Simulation summary

1. WPd3In2 (P4/mmm): DFT (LDA) density of states within about 0.2 eV of the Fermi energy 0.553 states/eV per atom
2. VTi2W3 (P4/mmm): hybrid DFT (HSE06) density of states within about 0.2 eV of the Fermi energy 1.094 states/eV per atom
3. CuNb2S5O (P1), uniaxially strained by +4.5% along [010]: PBEsol+U density of states within about 0.2 eV of the Fermi energy 0.324 states/eV per atom
4. Sc6O (P-31m): HSE12 density of states within about 0.2 eV of the Fermi energy 0.924 states/eV per atom
5. ordered Ta0.5Nb0.5Pt (C2/m), +1.6% equibiaxial strain in (001): DFT (r2SCAN) density of states within about 0.2 eV of the Fermi energy 0.802 states/eV per atom, strain energy 12.04 meV atom⁻¹, mean biaxial stress (tension positive) 7.130 GPa
6. TaNi3 (Pm-3n): DFT (r2SCAN) density of states within about 0.2 eV of the Fermi energy 0.885 states/eV per atom
7. CaCuPtSi2 (I-4m2): DFT-PBEsol density of states within about 0.2 eV of the Fermi energy 0.448 states/eV per atom, GH 51.91 GPa, isotropic Young's modulus in the Voigt–Reuss–Hill (VRH) scheme 135.9 GPa, elastic stiffness constant C11 187.2 GPa, elastic stiffness constant C12 58.80 GPa, elastic stiffness constant C13 95.20 GPa
8. CaNi2Si2N (I4/mmm): DFT-PBEsol density of states within about 0.2 eV of the Fermi energy 0.307 states/eV per atom, GH 57.23 GPa, isotropic Young's modulus in the Voigt–Reuss–Hill (VRH) scheme 151.5 GPa, elastic stiffness constant C11 160.8 GPa, elastic stiffness constant C12 112.0 GPa, elastic stiffness constant C13 119.5 GPa
9. RbMnSe2 (I-4m2): rev-vdW-DF2+SOC density of states within about 0.2 eV of the Fermi energy 0.466 states/eV per atom, maximum site-projected spin moment 3.740 μ_B, magnitude of the largest atomic orbital magnetic moment 0.040 μ_B
10. TaAu3 (Pmmm): DFT-PBEsol density of states within about 0.2 eV of the Fermi energy 0.564 states/eV per atom, average Fermi velocity 5.297 10⁵ m/s, Drude ħω_p (rms average over x, y and z) 5.623 eV, ⟨ρλ⟩ (orientational average) 10.43 10⁻¹⁶ Ω m², total-energy difference E − E_P4/mmm 58.44 meV atom⁻¹
11. B4AlSb3As2 (Imm2): AM05 density of states within about 0.2 eV of the Fermi energy 0.077 states/eV per atom
12. HfZrMoTe6 (P3m1): DFT (r2SCAN) density of states within about 0.2 eV of the Fermi energy 0.376 states/eV per atom